Within HSEsol, RuBi3Ag20F32 [#82] is found to have a computed E_gap of 3.02 eV.
Within an optimally tuned hybrid with spin-orbit coupling, BaHf(BO3)2 [R-3c] is found to have a computed E_gap of 8.10 eV.
Within HSE06, FeSi23O47F [P1] is found to have a computed E_gap of 4.50 eV.
Within HSE06, Cu2SiO3 [#17] is found to have a computed E_gap of 3.50 eV.
BiLuS3 [#62] was studied in HSE06, where its computed E_gap equals 2.67 eV.
LaCuMgS3 [Cmcm] was studied in HSE06, where its computed E_gap equals 2.03 eV.
Within r2SCAN, Ga3MoTi5 [#193] is found to have a computed E_gap of 0.00 eV.
Within r2SCAN, MgGa2GeN4 [I-42m] is found to have a computed E_gap of 2.57 eV.
Zr4O6(OH)4·H2O [#15] was studied in DD-r2SCANH with spin-orbit coupling, where its computed E_gap equals 6.75 eV.
Within HSE06, AlSiCN [#29] is found to have a computed E_gap of 3.67 eV.
As2S15 [#15] was studied in HSE06, where its computed E_gap equals 2.74 eV.
Within HSE06, YRb3TeO6 [#167] is found to have a computed E_gap of 3.97 eV.
HfY2CaSe6 [#43] was studied in an optimally tuned hybrid with spin-orbit coupling, where its computed E_gap equals 2.25 eV.
GaMg6LiTe8 [#216] was studied in HSE06, where its computed E_gap equals 1.39 eV.
Within HSE06, Mo3MgTe4 [#2] is found to have a computed E_gap of 1.34 eV.
Within HSE06, Ge2Se3S [#24] is found to have a computed E_gap of 1.71 eV.
Within r2SCAN, tetragonal Mn2Sb is found to have a computed E_gap of 0.00 eV.
Within HSE06, AlCuSeS [#24] is found to have a computed E_gap of 2.64 eV.
Zn4AsS2Cl [#82] was studied in HSE06, where its computed E_gap equals 2.56 eV.
Within HSE06, CaBiZnO6As [#62] is found to have a computed E_gap of 4.57 eV.
TiRhLaPbO6 [#146] was studied in HSE06, where its computed E_gap equals 2.75 eV.
Within HSE06, Mo16RuMg7O56 [#1] is found to have a computed E_gap of 1.30 eV.
Na5TlCo2Hf2V6O24 [C2/c] was studied in r2SCAN+U, where its computed E_gap equals 2.31 eV.
AlSc2Cu3O6 [#193] was studied in HSE06, where its computed E_gap equals 3.56 eV.